Calculations on the (100) surface of TiSiSb [P4/nmm] (10.8 Å film) with SOGGA yield a work function φ of 4.27 eV.
Calculations on a (110)-oriented surface of Hf-Ru compound Hf$_{2}$Ru [No. 123] (film 9.1 angstroms in thickness) with PET-MAD-S 1.6 (machine-learned potential) yield an E$_{surf}$ of 2.17 J/m2.
Calculations on Ba2MgGe2O7 [P-421m] with MACE-MPA-0 (machine-learned potential) yield a formation energy per atom of -2.54 eV per atom.
Calculations on CsKCuBrCl6 [I-4m2] with TM yield a formation energy per atom of -1.11 eV per atom.
With r²SCAN, we obtain for the Nb-Co-Ag compound Nb$_{2}$Co$_{3}$Ag [No. 40] a computed bandgap energy of 0.00 eV.
Calculations on the (100) surface of Rb2NaMnF6 [I4/mmm] (11.7 Å film) with r²SCAN yield a largest atomic spin magnetic moment of 3.432 μB.
With HISS, we obtain for Ag2Se [Pnma] a computed bandgap energy of 0.31 eV. When Ag2Se (β, orthorhombic, P212121) is measured, the band gap is 0.15 eV (bulk).
Calculations on CdSnPSb [No. 9] with PET-OMAD-S (machine-learned potential) yield a Voigt–Reuss–Hill shear modulus of 21.91 GPa, a polycrystalline Young's modulus (Hill) of 57.46 GPa and a Poisson's ratio ν$_{H}$ in the Hill approximation of 0.311.
With GGA-PBEsol, we obtain for zirconium palladium germanide (ZrPdGe) [No. 11] a volume of 16.7 Å^3/atom.
With SOGGA11, we obtain for cobalt-site copper (3-fold site) in manganese cobalt boride (Mn$_{2}$Co$_{21}$B$_{6}$) [No. 225] (1 out of 21) an average DOS within approximately ±0.4 eV of the Fermi level of 1.293 states/eV per atom, a spin polarisation of the electronic states near the Fermi level of -21.36 %, a total spin moment per cell of 25 μB and a largest atomic spin magnetic moment of 2.879 μB.
Calculations on a (010)-oriented surface of lanthanum nickel silicide (La$_{3}$Ni$_{4}$Si$_{2}$) [No. 12] (film 4.0 angstroms in thickness) with r²SCAN yield a work function φ of 2.78 eV.
With r²SCAN, we obtain for ordered Cd$_{0.5}$Hg$_{0.5}$Se$_{0.5}$Te$_{0.5}$ [No. 8] a unit-cell parameter a of 19.50 Å, a b-axis lattice constant of 4.518 Å, a length of lattice vector c of 9.026 Å and a lattice angle β of the conventional cell of 103.4 deg.
Calculations on a (10$\bar{1}$1)-oriented surface of Ni-Au-In compound Ni$_{2}$AuIn$_{4}$ [No. 166] (film 3.6 angstroms in thickness) with r²SCAN yield a computed bandgap energy of 0.00 eV.
With HSE12, we obtain for HfMo11Ge4 [Immm] (close pair) (remark: doubtful: it includes the strain energy of another functional's geometry) an energy of the pair relative to the two isolated defects of 0.483 eV.
With r2SCAN+rVV10, we obtain for Bi substituting for Te in 1T-SiTe2 [P-3m1] (1 in 36) (remark: doubtful) an average DOS within approximately ±0.4 eV of the Fermi level of 0.367 states/eV per atom.
With r2SCAN+rVV10, we obtain for ZnGa8Al2 [Cmmm] an average DOS within approximately ±0.4 eV of the Fermi level of 0.355 states/eV per atom.